RPBE predicts that Cu at the symmetric Σ9 (221)[1-10] tilt GB in Al (fcc) (1.04 solutes per nm² of boundary) (remark: the same calculation in r2SCAN missed its lab check) has a segregation energy from its most stable site in bulk Al (negative if bound) (most stable site) of -0.28 eV.